Simulation summary

When a full inhibitor layer of octylphosphonic acid (bound by OctPO3H2 → OctPO3H2*) on non-crystalline Al2O3 with 7.2 surface OH groups per square nanometer (1.11 nm² periodic slab, molecular surface concentration 4.5 nm⁻²) is calculated with r2SCAN+rVV10 (remark: one patch of a glass that a learned potential made; some protons have moved; the slab has a lower form), the mean interatomic distance of the O-Al bonds to the surface is 1.86 Å, the Bader charge of the largest adsorbed moiety of a molecule, averaged over the molecules is -0.69 e and the Δμ per cell vs. the uninhibited surface (positive for positive end outward) is 0.42 e Å.